Task: estimate the LAK ΔSCF on r2SCAN geometries result for a Ga atom (with a share of the trapped electrons; neighbours O at 1.85, 1.97 and 2.01 Å; nearest metal Ga at 2.51 Å; 1.44 Å from the defect) at an O vacancy (charge 0; the missing O was bonded to 3 Ga; nearest metals Ga at 1.3 Å, Ga at 1.4 Å, Ga at 3.0 Å, Ga at 3.2 Å and Ga at 3.5 Å) in amorphous Ga-Zn mixed oxide with a molar Ga-to-Zn ratio of 5:1 (remark: not checked against measurements; a learned potential made the glass; includes a lasting rearrangement of the glass).
Answer: E_B(Ga 2p) − ⟨E_B(Ga 2p, defect-free film)⟩ -0.11 eV